{"formula": "Cu6 I6 S10 W5", "sg": "P1, #1", "case": "gap: HSE06, wavelength: 589, thickness: 500", "xc": "r2SCAN+rVV10 with independent particles and HSE06's gap, at long wavelengths", "long-wave refractive index by independent particles": 2.74, "long-wave birefringence by independent particles": 0.310}
{"formula": "Br2 Cl1 Ga1 O6", "sg": "P1, #1", "case": "gap: HSE06, wavelength: 589, thickness: 500", "xc": "r2SCAN with independent particles and HSE06's gap, at long wavelengths", "long-wave refractive index by independent particles": 1.75, "long-wave birefringence by independent particles": 0.398}
{"formula": "Cs3S4I9", "sg": "P2", "case": "gap: HSE06, wavelength: 589, thickness: 500", "xc": "r2SCAN+rVV10 with independent particles and HSE06's gap, at long wavelengths", "long-wave refractive index by independent particles": 2.16, "long-wave birefringence by independent particles": 0.614}
{"formula": "Ge2 Se1 Te1", "sg": "R-3m, #166", "case": "gap: G0W0, wavelength: 1064, thickness: 500", "xc": "r2SCAN with independent particles and G0W0's gap, at long wavelengths", "long-wave refractive index by independent particles": 4.41, "long-wave birefringence by independent particles": 1.049}
{"formula": "Sc2(CN2)3", "sg": "C2/m", "case": "gap: HSE06, wavelength: 589, thickness: 500", "xc": "r2SCAN with independent particles and HSE06's gap, at long wavelengths", "long-wave refractive index by independent particles": 2.05, "long-wave birefringence by independent particles": 0.786}
{"formula": "F6 Li3 Lu1", "sg": "R3, #146", "case": "gap: HSE06, wavelength: 589, thickness: 500", "xc": "r2SCAN+rVV10 with independent particles and HSE06's gap, at long wavelengths", "long-wave refractive index by independent particles": 1.45, "long-wave birefringence by independent particles": 0.010}
{"formula": "B2S3 (boron sulfide)", "sg": "P1, #1", "case": "gap: G0W0, wavelength: 589, thickness: 500", "xc": "r2SCAN with independent particles and G0W0's gap, at long wavelengths", "long-wave refractive index by independent particles": 2.03, "long-wave birefringence by independent particles": 0.531}
{"formula": "Ca1 N4 Si2 Sr1", "sg": "I-4, #82", "case": "gap: HSE06, wavelength: 589, thickness: 500", "xc": "r2SCAN with independent particles and HSE06's gap, at long wavelengths", "long-wave refractive index by independent particles": 2.09, "long-wave birefringence by independent particles": 0.042}
{"formula": "Be1 Cl3 Li1", "sg": "C2/m, #12", "case": "gap: HSE06, wavelength: 589, thickness: 500", "xc": "r2SCAN+rVV10 with independent particles and HSE06's gap, at long wavelengths", "long-wave refractive index by independent particles": 1.70, "long-wave birefringence by independent particles": 0.024}
{"formula": "cubic perovskite cesium calcium fluoride", "sg": "Pm-3m, #221", "case": "gap: G0W0, wavelength: 157, thickness: 500", "xc": "r2SCAN with independent particles and G0W0's gap, at long wavelengths", "long-wave refractive index by independent particles": 1.46, "long-wave birefringence by independent particles": 0.000}
{"formula": "P1 Sb1 Se3", "sg": "P3, #143", "case": "gap: HSE06, wavelength: 589, thickness: 50", "xc": "r2SCAN with independent particles and HSE06's gap, at long wavelengths", "long-wave refractive index by independent particles": 3.53, "long-wave birefringence by independent particles": 0.237}
{"formula": "I7 Nb3 Te1", "sg": "P3m1, #156", "case": "gap: G0W0, wavelength: 1064, thickness: 500", "xc": "r2SCAN+rVV10 with independent particles and G0W0's gap, at long wavelengths", "long-wave refractive index by independent particles": 3.00, "long-wave birefringence by independent particles": 0.219}
{"formula": "Al1 Bi1 H2 Rb2", "sg": "Imm2, #44", "case": "gap: own, wavelength: 589, thickness: 500", "xc": "r2SCAN with independent particles and r2SCAN's gap, at long wavelengths", "long-wave refractive index by independent particles": 2.45, "long-wave birefringence by independent particles": 0.516}
{"formula": "Cu1 K1 S2 Te1 Th1", "sg": "Cmcm, #63", "case": "gap: HSE06, wavelength: 589, thickness: 500", "xc": "r2SCAN with independent particles and HSE06's gap, at long wavelengths", "long-wave refractive index by independent particles": 2.38, "long-wave birefringence by independent particles": 0.297}
{"formula": "H4 K2 Mg1", "sg": "I4/mmm, #139", "case": "gap: HSE06, wavelength: 589, thickness: 500", "xc": "r2SCAN+rVV10 with independent particles and HSE06's gap, at long wavelengths", "long-wave refractive index by independent particles": 1.70, "long-wave birefringence by independent particles": 0.001}
{"formula": "Cs1 Hg1 Sc1 Se3", "sg": "Cmcm, #63", "case": "gap: own, wavelength: 2000, thickness: 500", "xc": "r2SCAN+rVV10 with independent particles and r2SCAN+rVV10's gap, at long wavelengths", "long-wave refractive index by independent particles": 2.67, "long-wave birefringence by independent particles": 0.378}
{"formula": "Zn(HCO2)(OH)", "sg": "Cc, #9", "case": "gap: HSE06, wavelength: 589, thickness: 500", "xc": "r2SCAN with independent particles and HSE06's gap, at long wavelengths", "long-wave refractive index by independent particles": 1.61, "long-wave birefringence by independent particles": 0.159}
{"formula": "As6 Ca5 Ti2", "sg": "Pbam, #55", "case": "gap: own, wavelength: 589, thickness: 500", "xc": "r2SCAN with independent particles and r2SCAN's gap, at long wavelengths", "long-wave refractive index by independent particles": 3.26, "long-wave birefringence by independent particles": 0.229}
{"formula": "Cl5 In1 Sn2", "sg": "P21/c, #14", "case": "gap: HSE06, wavelength: 589, thickness: 500", "xc": "r2SCAN+rVV10 with independent particles and HSE06's gap, at long wavelengths", "long-wave refractive index by independent particles": 2.24, "long-wave birefringence by independent particles": 0.065}
{"formula": "Br1 Se1 Sr1", "sg": "P21/c, #14", "case": "gap: HSE06, wavelength: 589, thickness: 500", "xc": "r2SCAN with independent particles and HSE06's gap, at long wavelengths", "long-wave refractive index by independent particles": 2.30, "long-wave birefringence by independent particles": 0.514}
{"formula": "F5 H3 Sr1", "sg": "P1, #1", "case": "gap: G0W0, wavelength: 150, thickness: 500", "xc": "r2SCAN with independent particles and G0W0's gap, at long wavelengths", "long-wave refractive index by independent particles": 1.33, "long-wave birefringence by independent particles": 0.046}
{"formula": "As1 Na1", "sg": "P21/c, #14", "case": "gap: G0W0, wavelength: 589, thickness: 100", "xc": "r2SCAN with independent particles and G0W0's gap, at long wavelengths", "long-wave refractive index by independent particles": 2.87, "long-wave birefringence by independent particles": 0.359}
{"formula": "LiAlSn2As4", "sg": "I-4", "case": "gap: G0W0, wavelength: 589, thickness: 100", "xc": "r2SCAN+rVV10 with independent particles and G0W0's gap, at long wavelengths", "long-wave refractive index by independent particles": 3.15, "long-wave birefringence by independent particles": 0.014}
{"formula": "Ba1 F4 O2 W1", "sg": "Cm, #8", "case": "gap: HSE06, wavelength: 589, thickness: 500", "xc": "r2SCAN with independent particles and HSE06's gap, at long wavelengths", "long-wave refractive index by independent particles": 1.72, "long-wave birefringence by independent particles": 0.192}
{"formula": "B2 Na1 O6 Ta1", "sg": "R-3, #148", "case": "gap: G0W0, wavelength: 589, thickness: 500", "xc": "r2SCAN with independent particles and G0W0's gap, at long wavelengths", "long-wave refractive index by independent particles": 1.74, "long-wave birefringence by independent particles": 0.103}
{"formula": "Ga1 Li1 Mg4 P4", "sg": "C2/m, #12", "case": "gap: HSE06, wavelength: 589, thickness: 500", "xc": "r2SCAN with independent particles and HSE06's gap, at long wavelengths", "long-wave refractive index by independent particles": 2.85, "long-wave birefringence by independent particles": 0.110}
{"formula": "LiBa2Mg2N3", "sg": "P63/mmc", "case": "gap: HSE06, wavelength: 589, thickness: 50", "xc": "r2SCAN with independent particles and HSE06's gap, at long wavelengths", "long-wave refractive index by independent particles": 2.48, "long-wave birefringence by independent particles": 0.216}
{"formula": "Ca2SnO4 (calcium orthostannate)", "sg": "Pbam, #55", "case": "gap: HSE06, wavelength: 589, thickness: 500", "xc": "r2SCAN with independent particles and HSE06's gap, at long wavelengths", "long-wave refractive index by independent particles": 1.87, "long-wave birefringence by independent particles": 0.034}
{"formula": "Cl1 I1 Nb1 S2", "sg": "P-1, #2", "case": "gap: HSE06, wavelength: 1550, thickness: 500", "xc": "r2SCAN with independent particles and HSE06's gap, at long wavelengths", "long-wave refractive index by independent particles": 2.52, "long-wave birefringence by independent particles": 0.242}
{"formula": "Bi1 F5 Tl2", "sg": "Amm2, #38", "case": "gap: HSE06, wavelength: 589, thickness: 500", "xc": "r2SCAN+rVV10 with independent particles and HSE06's gap, at long wavelengths", "long-wave refractive index by independent particles": 1.91, "long-wave birefringence by independent particles": 0.142}
{"formula": "Li1 Mo1 O6 Ta1", "sg": "P21/c, #14", "case": "gap: G0W0, wavelength: 285, thickness: 500", "xc": "r2SCAN with independent particles and G0W0's gap, at long wavelengths", "long-wave refractive index by independent particles": 2.40, "long-wave birefringence by independent particles": 0.059}
{"formula": "CsGeBr2Cl", "sg": "Cmcm", "case": "gap: G0W0, wavelength: 589, thickness: 500", "xc": "r2SCAN+rVV10 with independent particles and G0W0's gap, at long wavelengths", "long-wave refractive index by independent particles": 2.02, "long-wave birefringence by independent particles": 0.066}